First-principles data

With PBE, we obtain for Pb6SeTe5 (space group C2/m) (+2.4% (100) biaxial strain, out-of-plane dimension fixed) an average electron effective mass of 0.14 m0. With PBE, we obtain for Li2PtP2O7 (space group Imma) an average electron effective mass of 3.06 m0. With AM05, we obtain for La2YAlO6 (space group P-6m2) (lattice parameters set to La2ScAlO6 values) an average electron effective mass of 0.75 m0. Calculations on Ga3AlN4 (space group Amm2) (+1% [010] uniaxial strain) with r2SCAN yield an average electron effective mass of 0.21 m0.